Simulation summary

* MgPb2SSe2(11-20) surface (space group No. 156), thickness t = 6.1 Å: sX-LDA calculated band gap 1.10 eV
* LaPtPdGa2 (space group P4/nmm): HSE06 calculated band gap 0.00 eV
* Sr2GaAl7 (space group P-4m2), neutral Al-on-Ga antisite, 40-atom cell: HSE06 N(E) within ~0.4 eV of EF 0.215 states/eV per atom
* Mn2Fe4Co (space group No. 160): PBEsol (remark: doubtful) N(E) within ~0.2 eV of EF 1.521 states/eV per atom, DOS spin polarization near EF -5.32 %, highest spin moment of any atom 1.362 Bohr magnetons
* Li2RaGeTe4 (space group No. 121): PET-MAD-S 1.6 (machine-learned potential) C44 9.27 GPa, maximum zone-centre phonon frequency ω_max of the modelled cell 280.6 1/cm, VRH Poisson's ratio 0.312, polycrystalline P-wave velocity 2.790 km s⁻¹, aggregate shear-wave velocity VS 1.458 km s⁻¹, ΘD (elastic) 149.9 K
* double perovskite Ca2ScOsO6(010) surface, thickness t = 8.4 Å: HSE06 (remark: not the ground state) calculated band gap 1.90 eV
* Hf4SiC2 (space group No. 63): PBEsol aggregate shear-wave velocity VS 3.081 km s⁻¹, ΘD (elastic) 411.7 K
* Y5SbBi4(110) surface (space group No. 87), thickness t = 13.9 Å: r2SCAN N(E) within ~0.2 eV of EF 0.078 states/eV per atom
* Tl4ZrTe4(110) surface (space group No. 12), thickness t = 4.0 Å: HISS+SOC EA 3.34 eV
* Zr2Ni2Sb, (100)-cut slab, slab thickness of about 10 Å, indexed in the ordered cell, Ni atoms nearest the surface replaced with Co: r2SCAN N(E) within ~0.2 eV of EF 0.741 states/eV per atom
* CoSe2 (space group C2/m): OFR2 (remark: doubtful: it includes the strain energy of another functional's geometry) ΔHf -0.41 eV per atom [measured: CoSe2 (Pa-3): formation enthalpy = -92.5 kJ/mol (298.15 K, from cell measurements at 343 to 431 K, electrochemical cell)]
* ScTi3, (001)-cut slab, ~9 Å slab cut parallel to {0001} of the hexagonal parent structure, with Sn occupying the outermost Sc sites: PBEsol electron work function 4.34 eV
* ordered Ta0.25Nb0.75B (space group No. 221): HSE06 ΔHf -0.75 eV per atom
* SrSnO3 (space group No. 11), neutral V_O defect (site 1 of 3), 30-atom supercell, referenced to the pure elements: PBEsol+D3(BJ) (remark: doubtful: it includes the strain energy of another functional's geometry) ΔEf 2.73 eV
* MnNi3Ga2 (space group No. 164): HSE06 (remark: doubtful: it includes the strain energy of another functional's geometry) ΔHf -0.42 eV per atom
* AcFBrI, neutral I-on-Br antisite in a sheet, 36-atom cell: r2SCAN (remark: doubtful) E_vac − E_VBM 7.01 eV